Simulation summary

formula; symmetry; case; method; vacuum work function [eV]
Hf2Ti3Ge4; P21/c; (100) surface, 12.9 Å film; optB88-vdW; 4.98